Calculated properties

the reaction of the HF2⁻ ion with Ge(GeH3)2(SiH3)-H (a cluster model of SiGe) in water that breaks the Ge-H bond (3 extra explicit H2O, [etchant] = 1 M, direct route, no adduct) was studied in ωB97M-V/SMD//B3LYP-D4 (remark: this method missed its lab check), where its Eel(reactant complex) − Eel(separated reactants) equals -26.4 kJ mol⁻¹, its electronic energy of the transition state relative to the separated reactants (Ge-F forms, Ge-H breaks and H transfer) equals 80.5 kJ/mol and its ΔEel(separated reactants → product complex) equals -14.8 kJ mol⁻¹.